Simulation summary

Y6ScAlN8 (space group P2/m, #10), neutral native Sc interstitial, relative to the pure elements, supercell of 32 atoms
functional: DFT (r2SCAN)
ΔEf: 0.63 eV

Sc4SbP2S (space group Cmmm)
functional: PET-MAD-S 1.6 (machine-learned potential)
ΔEf: -1.62 eV per atom

Be6SeS5 (space group P31m, #157)
functional: r2SCAN+D3(BJ)
calculated electronic band gap: 3.93 eV

NiCu4 (space group I4/mmm), (101) surface, 9.9 Å film
functional: DFT (PBEsol)
surface energy: 2.13 J/m^2

Zr4CoPt (space group P4/mcc, #124)
functional: DFT (LDA)
remark: doubtful: it includes the strain energy of another functional's geometry
ΔEf: -0.54 eV per atom

BiSb3SeTe5, sheet
functional: DFT (r2SCAN)
remark: doubtful
EA: 4.25 eV

Mg2HfGa5 (space group I4/mmm, #139)
functional: HISS
calculated electronic band gap: 0.00 eV

Cs3CoH6 (space group Fm-3m, #225)
functional: SevenNet-0+D3(BJ) (machine-learned potential)
remark: without LO-TO splitting
ω_max(Γ): 1767 cm-1

Au2Ag3Zn6, slab cut parallel to the (001) plane, ca. 10 Å thick, in the ordered crystal's own setting, outermost Au sites occupied by Pt
functional: DFT (r2SCAN)
work function: 4.65 eV

ferberite (FeWO4) (space group P2/c)
functional: DFT (r2SCAN)
magnetic moment per atom: 0.67 μ_B/atom

Cr3HfTi2N6 (space group P3m1, #156), Mn-on-Cr substitution (site 1 of 3), substitution level 1/12
functional: hybrid DFT (HSE06)
remark: doubtful: the cell isn't fully relaxed
ΔE_sub: 0.47 eV

Ca2In2S5 (space group P-3m1, #164), 2D sheet, number of layers: 2
functional: rSCAN
electron effective mass m*: 0.21 m₀

RhNiAuIn (space group F-43m, #216), Ga-on-Au substitution, substitution level 1/8
functional: DFT (PBEsol)
N(E) within ~0.4 eV of EF: 0.547 states/eV per atom

In4AlP4Sb (space group Imm2), neutral Sb-on-P antisite (site 4 of 4), 30-atom cell, from the pure elements
functional: SevenNet-l3i5 (machine-learned potential)
ΔEf: 0.56 eV

Zr2AlSi2(1 0 0) surface (space group Immm, #71), thickness t = 7.7 Å
functional: DFT (LDA)
remark: doubtful: it includes the strain energy of another functional's geometry
surface energy: 2.06 J/m^2

Cd6S2Se3Te (space group Cm, #8), As-on-Se substitution (site 2 of 3), substitution level 1/9
functional: DFT (r2SCAN)
unit cell dimension a: 16.04 angstrom
cell length b: 4.275 angstrom
unit-cell edge length c: 10.38 angstrom
mean dopant–neighbour distance over the 4 closest atoms: 2.581 angstrom
change in average atomic volume: -0.230 %

SrInBi2 (space group P4/mmm), neutral Bi vacancy, 32-atom cell, from the pure elements
functional: r2SCAN+SOC
remark: doubtful: it includes the strain energy of another functional's geometry
ΔEf: 0.76 eV

Rb3RhH6 (space group Fm-3m, #225)
functional: MS0
cell volume per atom: 16.6 A^3/atom

Mn2SnS6 (space group C2/m, #12), neutral vacant S site (next to 3 Mn), 27-atom supercell
functional: PBEsol+DMFT
largest long-lived d-shell local moment in the paramagnetic state: 3.840 Bohr magnetons
largest instantaneous d-shell magnetic moment: 3.980 Bohr magnetons

MgCd4S5 (space group I-4m2), (100) surface, 4.1 Å film
functional: N12-SX
EA: 3.18 eV

YbHBr (space group P4/nmm, #129)
functional: DFT (PBEsol)
cell volume per atom: 18.6 A^3/atom

Sc2BiS(11-20) surface (space group R-3m, #166), thickness t = 5.7 Å
functional: hybrid DFT (HSE06)
remark: doubtful: it includes the strain energy of another functional's geometry
surface energy: 0.86 J/m^2

In4NP2As (space group P1, #1), Ru-on-In substitution (site 3 of 4), substitution level 1/16
functional: PBEsol+DMFT
largest long-lived d-shell local moment in the paramagnetic state: 0.096 Bohr magnetons
largest instantaneous d-shell magnetic moment: 1.459 Bohr magnetons

Ga5Al2Sb7 (space group R3m, #160), neutral antisite Ga on the Sb sublattice (site 1 of 7), 42-atom supercell
functional: DFT (r2SCAN)
mean radial shift ⟨Δr⟩ of the defect's first neighbours (negative if inward): -0.174 angstrom
maximum host-atom displacement: 0.185 angstrom